Calculated properties

BeSe (space group P63/mmc), at 4 GPa
functional: HSE06
conduction-band effective mass: 0.38 mₑ

monoclinic CoCu4Si2S7 (space group C2, no. 5)
functional: TASK
remark: not the ground state
conduction-band effective mass: 2.41 mₑ

tetragonal Al2AgAsSe2 (space group I-4m2, no. 119)
functional: GGA-PBEsol
conduction-band effective mass: 0.13 mₑ

Cd3MgSSe3 (space group P3m1)
functional: HLE17
conduction-band effective mass: 0.19 mₑ

trigonal CrKTeO6 (space group P312, no. 149), at 5 GPa
functional: HSE06
remark: doubtful
conduction-band effective mass: 4.98 mₑ

AlScCl6, sheet, +0.75% biaxial strain in its plane
functional: GGA-PBEsol
conduction-band effective mass: 1.66 mₑ

tetragonal CTe2 (carbon ditelluride) (space group P42/mnm, no. 136)
functional: LAK
remark: doubtful
conduction-band effective mass: 0.60 mₑ

orthorhombic C2N2Se3 (space group Pnma, no. 62), at 1 GPa
functional: LDA
conduction-band effective mass: 0.62 mₑ

hexagonal BP (boron monophosphide) (space group P63/mmc, no. 194)
functional: LDA
conduction-band effective mass: 0.43 mₑ
measured: BP (zincblende, F-43m): electron mass 0.67 m_e (300 K)

MgSn2Cl6 (space group C2/m)
functional: vdW-DF2
conduction-band effective mass: 0.63 mₑ

monoclinic BeP2 (beryllium diphosphide) (space group P21/c, no. 14), +1% biaxial strain in the (010) plane, other dimensions held
functional: r²SCAN
remark: doubtful
conduction-band effective mass: 0.49 mₑ

Rb2PbSe2O8 (space group R-3m)
functional: revTPSS
conduction-band effective mass: 0.60 mₑ

orthorhombic YLa3Zn2O8 (space group Amm2, no. 38)
functional: GGA-PBEsol
conduction-band effective mass: 0.55 mₑ

NaAgCrO4 (space group I-4)
functional: vdW-DF2
conduction-band effective mass: 1.43 mₑ

orthorhombic NiBaO2 (space group Cmcm, no. 63), +1.6% biaxial strain in the (100) plane
functional: r²SCAN
remark: doubtful
conduction-band effective mass: 1.55 mₑ

monoclinic CaS2O5 (space group C2/c, no. 15)
functional: r²SCAN
conduction-band effective mass: 3.43 mₑ

triclinic In3AlScYTe6 (space group P1, no. 1)
functional: r²SCAN
remark: doubtful
conduction-band effective mass: 1.12 mₑ

orthorhombic TlMg2SbN4 (space group Pmn21, no. 31)
functional: GGA-PBEsol
conduction-band effective mass: 0.11 mₑ

monoclinic ordered MgZnSi0.5Ge0.5O4 (space group Cm, no. 8)
functional: GGA-PBEsol
conduction-band effective mass: 0.33 mₑ

cubic SiN2 (space group Pa-3, no. 205), +1.2% biaxial strain in the (001) plane
functional: SCAN+rVV10
conduction-band effective mass: 0.62 mₑ

monoclinic GeH2F2 (space group C2/m, no. 12)
functional: HSE06
conduction-band effective mass: 0.91 mₑ

orthorhombic SnHgLi2S2Se2 (space group Fmm2, no. 42)
functional: GGA-PBEsol
conduction-band effective mass: 0.16 mₑ

monoclinic ordered In0.5Ga0.5S0.25Se0.75 (space group Pm, no. 6), -2.4% biaxial strain in the (001) plane
functional: rev-vdW-DF2
conduction-band effective mass: 0.13 mₑ

orthorhombic PtSeO4 (space group Cmcm, no. 63), at 5 GPa
functional: HSE06
conduction-band effective mass: 0.48 mₑ

monoclinic In3Cs2I2Br3 (space group C2/m, no. 12)
functional: GGA-PBEsol
conduction-band effective mass: 0.77 mₑ

CaCdPH (space group P63mc), +1% biaxial strain in the (0001) plane
functional: r²SCAN
conduction-band effective mass: 0.47 mₑ

C4H4N8 (space group P21/c), at 4 GPa
functional: r2SCAN+D4
conduction-band effective mass: 1.33 mₑ

CdSiP2 (space group I-42d), +1.5% biaxial strain in the (001) plane, other dimensions held
functional: LDA
conduction-band effective mass: 0.35 mₑ

monoclinic C8H4As2 (space group P21/c, no. 14)
functional: r2SCAN+D3(BJ)
conduction-band effective mass: 1.34 mₑ

tetragonal SnHgNa2Se4 (space group I-42m, no. 121)
functional: GGA-PBEsol
conduction-band effective mass: 0.18 mₑ

monoclinic Si3CSe8 (space group C2, no. 5)
functional: r2SCAN+D3(BJ)
conduction-band effective mass: 0.91 mₑ

CO2 (space group P42/mnm), at 1.5 GPa
functional: LDA
conduction-band effective mass: 0.80 mₑ